beta-Si₃N₄, B in an interstitial position, q = +1, defect density 1×10²⁰ cm⁻³, without phonon-carrier scattering, orientational average by PBEsol (partly with r2SCAN force constants) + T-matrix and Boltzmann transport (remark: the same calculation in r2SCAN missed its lab check on dopants that give free carriers; the defect's scattering is probably a little low; this method makes the pure crystal's conductivity far too high; a defect's relative effect may be much too large) → reduction of the lattice thermal conductivity at 300 K 48 %